DFT results

Rb2Cu2ZrS4 in No. 12 by r2SCAN => net magnetization 0.00 μB per atom
HoNiSe in No. 194 by r2SCAN (remark: 4f moments left out) => net magnetization 0.00 μB per atom
Cs2LiCrI6 in No. 164 by r2SCAN+rVV10 => net magnetization 0.00 μB per atom
LaAsBr6 in P3 by r2SCAN => net magnetization 0.00 μB per atom
yavapaiite-type BaGe(PO4)2 by HSE06 => net magnetization 0.00 μB per atom
NaBaAs in No. 189 by r2SCAN+rVV10 => net magnetization 0.00 μB per atom
SrSiOS2 in No. 4 by r2SCAN => net magnetization 0.00 μB per atom
pyrargyrite Ag3SbS3 in R3c by PBEsol => net magnetization 0.00 μB per atom
NaCa2GdTe4 in I4/mmm by r2SCAN => net magnetization 0.00 μB per atom
NiGaO(PO4) in C2/m by r2SCAN => net magnetization 0.00 μB per atom
cubic perovskite CsCdF3 by PBE0 => net magnetization 0.00 μB per atom
La3SmAl2 in P21/m by r2SCAN (remark: 4f moments left out) => net magnetization 0.00 μB per atom
MnFeO2(OH)2 in No. 43 by r2SCAN => net magnetization 0.12 μB per atom
KReO4 in No. 88 by PBE => net magnetization 0.00 μB per atom
Sm2Rh4InPb in No. 123 by PBE (remark: 4f moments left out) => net magnetization 0.00 μB per atom
Al2TiVO6 in R-3 by r2SCAN => net magnetization 0.00 μB per atom